Calculated properties

TaLiO₃ (space group Cmcm, orthorhombic) | r2SCAN meta-GGA (remark: doubtful: it includes the strain energy of another functional's geometry) | relative energy vs. the R3c polymorph: 202.4 meV/atom
RuTiO₃ (space group Cc, monoclinic) | DFT-LDA (remark: doubtful: it includes the strain energy of another functional's geometry) | relative energy vs. the R3c polymorph: -0.840 meV/atom
SnZnO₃ (space group Pnma, orthorhombic) | DFT (PBE) | relative energy vs. the R3c polymorph: 41.01 meV/atom
ZnGeO₃ ilmenite | rigid-ion Morse (force field) | relative energy vs. the R3c polymorph: 25.33 meV/atom